Compound & Space group & Case & Theory & Remark & Result \\
\hline
monoclinic Au3CoCa2 & No. 12 & - & PET-OMat-S (machine-learned potential) & - & volume 20.1 Å³/atom \\
rock-salt TaC & Fm-3m & - & DFT (r2SCAN) & - & density of states within about 0.2 eV of the Fermi level 0.301 states/eV per atom; mean Fermi velocity 9.958 10⁵ m/s \\
rhombohedral Hg2CdMgS4 & No. 160 & - & DFT (r2SCAN) & - & density 5.516 g/cm³; mean distance to the nearest neighbour 2.517 Å; lattice constant a 4.143 Å; lattice constant c 40.48 Å; mean distance from the S site to its 4 nearest neighbours 2.536 Å \\
rhombohedral V2Nb2Ti3N7 & No. 160 & (0001) in-plane biaxial strain of +2.25%, no out-of-plane cell relaxation & DFT-PBEsol & doubtful & energy relative to the unstrained cell 19.82 meV/atom \\
hexagonal Zn4ScZr & No. 186 & fixed ScAgZn4 cell & DFT (r2SCAN) & - & bulk modulus 123 GPa \\
CdHg3S4 & Amm2 & - & hybrid DFT (HSE06) & - & calculated band gap 0.76 eV \\
trigonal Mo2NbS3Se3 & No. 156 & - & v2-sregTM & - & calculated band gap 0.00 eV \\
cubic Fe4ReV & No. 216 & -2% (001) biaxial strain & DFT-PBEsol & - & energy relative to the unstrained cell 14.04 meV/atom; mean in-plane stress, positive in tension -10.15 GPa \\
tetragonal Bi3Cd4Cs & No. 123 & - & DFT-PBEsol & doubtful & density of states within about 0.2 eV of the Fermi level 0.202 states/eV per atom \\
rhombohedral ZnPb3S4 & No. 166 & - & DFT-PBEsol & - & elastic constant C11 71.77 GPa; elastic constant C12 70.71 GPa; elastic constant C13 53.42 GPa; elastic constant C33 100.6 GPa; elastic constant C44 30.16 GPa \\
thortveitite (scandium pyrosilicate) & - & - & DFT-PBEsol & doubtful & hole mass (harmonic mean over directions) 3.146 m_e \\
TaRh2 & Immm & - & hybrid DFT (HSE06) & - & formation energy -0.59 eV/atom \\
MgLaAu2Zn2 & C2/m & - & DFT-PBEsol & doubtful: it relaxed to a cell whose proportions differ from the given one's by over 8% & elastic constant C33 101.6 GPa; elastic constant C44 6.19 GPa; Poisson's ratio (Hill average) 0.406 \\
Co2Pt4AuCu & P4mm & +3% biaxial strain in the (110) plane & hybrid DFT (HSE06) & - & density of states within about 0.2 eV of the Fermi level 0.376 states/eV per atom; spin polarisation near the Fermi level -29.98 %; largest spin moment on one atom 2.441 μB \\
rhombohedral Sn3In4 & No. 166 & - & DFT-PBEsol & - & formation energy 0.06 eV/atom \\
orthorhombic Cu4Pd & No. 71 & - & PET-OMAD-S (machine-learned potential) & - & lowest optical phonon at the zone centre (negative if imaginary) 95.24 cm⁻¹ \\
HgSnGePAs & Pm & - & DFT (r2SCAN) & - & mean distance from the Hg site to its 4 nearest neighbours 2.949 Å \\
ScInGaTiO6 & R3 & on the lattice of ScInGaCrO6 & r2SCAN+rVV10 & - & largest spin moment on one atom 0.725 μB \\
triclinic HgAu2SiSeTe3 & No. 1 & - & DFT (r2SCAN) & - & hole mass (harmonic mean over directions) 0.441 m_e \\
triclinic C10H6Te2 & No. 2 & -3.6% (001) biaxial strain & HSE06+D3 & - & mean electron effective mass 1.52 m_e \\
Al (aluminium) & - & - & WC & - & density of states within about 0.2 eV of the Fermi level 0.386 states/eV per atom; mean Fermi velocity 14.88 10⁵ m/s \\
SrCaMgPAs & Cmc21 & +3.6% biaxial strain in the (100) plane & mBEEF & - & hole mass (harmonic mean over directions) 0.493 m_e; mean in-plane stress, positive in tension 3.011 GPa \\
Pd4Ag5 & C2/m & +0.75% biaxial strain in the (001) plane & DFT-PBEsol & - & density of states within about 0.2 eV of the Fermi level 0.369 states/eV per atom; energy relative to the unstrained cell 0.994 meV/atom; mean in-plane stress, positive in tension 1.331 GPa \\
tetragonal GaNa3 & No. 123 & - & DFT (r2SCAN) & - & volume 29.4 Å³/atom \\
La4In2O & I4/mmm & - & hybrid DFT (HSE06) & - & formation energy -1.19 eV/atom \\
orthorhombic CuTlThSe3 & No. 63 & - & LAK & doubtful: it includes the strain energy of another functional's geometry & formation energy -1.27 eV/atom \\
orthorhombic CN6O & No. 62 & - & HSE06+D3(BJ) & - & calculated band gap 4.88 eV \\
monoclinic Ir10NbTa & No. 12 & - & hybrid DFT (HSE06) & - & lowest optical phonon at the zone centre (negative if imaginary) 101.5 cm⁻¹ \\
orthorhombic SnMnSb2O8 & No. 65 & - & DFT-PBEsol & not the ground state & density of states within about 0.4 eV of the Fermi level 0.183 states/eV per atom; spin polarisation near the Fermi level 64.77 %; shear modulus (Hill average) 69.05 GPa; Young's modulus (Hill average) 182.5 GPa; largest spin moment on one atom 3.898 μB; Poisson's ratio (Hill average) 0.322 \\
tetragonal W5Ti4 & No. 139 & uniaxial strain ε = +2.4% along [100] & DFT (r2SCAN) & - & lattice constant c 3.142 Å; density 12.60 g/cm³; mean distance to the nearest neighbour 2.711 Å; shortest distance from W to its first shell of neighbours 2.696 Å; longest distance from W to its first shell of neighbours 3.142 Å; mean transverse strain -0.755 % \\
tetragonal Pd7Fe2Mn5 & No. 123 & - & DFT (r2SCAN) & not the ground state & density of states within about 0.4 eV of the Fermi level 0.523 states/eV per atom; spin polarisation near the Fermi level -52.48 %; largest spin moment on one atom 4.248 μB \\
Ni5Ga3 & Cmmm & - & DFT-PBEsol & - & formation energy -0.41 eV/atom \\